Simulation summary

- α-cristobalite SiO2(101) surface with 4.9 single silanol groups/nm², reaction O-H* + WCl6 → O-WCl5* + HCl (first ligand exchange), A_cell = 1.63 nm²: transition-state theory on r2SCAN+rVV10 (remark: this method missed its lab check on barriers; a lower path may exist) log10 of the rate of crossing the barrier in s⁻¹ (from the gas at 1 Torr, per free site, 100 °C) -4.9, log10 of the rate of crossing the barrier in s⁻¹ (from the gas at 1 Torr, per free site, 200 °C) -3.8, log10 of the rate of crossing the barrier in s⁻¹ (from the gas at 1 Torr, per free site, 300 °C) -3.1, log10 of the rate of crossing the barrier in s⁻¹ (from the gas at 1 Torr, per free site, 400 °C) -2.5, log10 of the rate constant of crossing the barrier in s⁻¹ (from the adsorbed state, 100 °C) 0.4, log10 of the rate constant of crossing the barrier in s⁻¹ (from the adsorbed state, 200 °C) 2.8